Computed values

## HfSTe [P-3m1], Sb substituting for Te, 1 in 8
HSE06+D3(BJ) results
electronic DOS in a window of about ±0.4 eV centered on the Fermi energy: 0.216 states/eV per atom

## ZrSn₂Se₆, neutral Se-on-Sn antisite (SeSn) in a sheet, 36-atom cell
HSE results
remark: doubtful
computed largest spacing between adjacent energy levels near the Fermi level: 1.107 eV
computed energy gap between occupied and unoccupied states: 1.107 eV